First-principles data

Si (space group Fd-3m), substitutional Re on the Si site at the 90° Shockley partial dislocation, Burgers vector 1/6⟨112⟩, line along ⟨110⟩, glide plane (111), core structure: glide set, with the single-period reconstruction, one defect per 15.4 Å of line
functional: HSE06 on r2SCAN geometries
remark: not checked against measurements
thermodynamically stable defect charge state at the core, midgap Fermi level: -1 e
most stable charge state in the bulk with the Fermi level at mid-gap: -1 e
(0/-1) transition level above the bulk valence band maximum for the defect at the dislocation core: 0.47 eV
ε(0/-1) − E_VBM in the bulk: 0.48 eV

initially bare Rh(100), after adsorbing 0.9 I per nm², reaction I(g) → I(surface), 1.15 nm² cell
functional: r2SCAN+rVV10
remark: this method missed its lab check; its electronic state is in doubt
mean energy of reaction for building up this coverage from zero: -4.11 eV

interstitial Ir atom in phosphosilicate glass with P/Si ratio 1/8, defect charge 0, energetically preferred site of each cell, arithmetic mean over cells
functional: HSE06 on r2SCAN geometries
remark: not checked against measurements; the glass is a bond-switching model
solution energy relative to a free iridium atom: -2.45 eV

amorphous oxide of In and Zn in the atomic ratio 1:2, O atom (bonded to 2 In and 2 Zn; 3.68 Å from the defect) at interstitial H (charge +1; as a hydroxyl; nearest metals Zn at 2.5 Å, Zn at 2.5 Å, Zn at 2.7 Å, Zn at 2.7 Å and In at 2.8 Å)
functional: HSE06 on r2SCAN geometries
remark: such values missed their lab check; a learned potential made the glass
nuclear quadrupole coupling constant C_Q of ¹⁷O: 2.63 MHz